Compound  Method  Remark  Upper bound on log10(k_∞/cm³ molecule⁻¹ s⁻¹) at 100 °C  Upper bound on log10(k_∞/cm³ molecule⁻¹ s⁻¹) at 200 °C  Upper bound on log10(k_∞/cm³ molecule⁻¹ s⁻¹) at 300 °C  Upper bound on log10(k_∞/cm³ molecule⁻¹ s⁻¹) at 400 °C
oxidative addition reaction Ru(CO)₃ + HI → RuHI(CO)₃ in the gas phase  collision theory for hard spheres 5 Å across  not checked against measurements; no saddle was found, and the real rate may be far lower; may be far slower at low pressure  -9.6  -9.5  -9.5  -9.5
gas-phase oxidative addition RhCp(CO) + HCl → RhHCpCl(CO)  collision theory for hard spheres 5 Å across  not checked against measurements; no saddle was found, and the real rate may be far lower; may be far slower at low pressure  -9.4  -9.3  -9.3  -9.3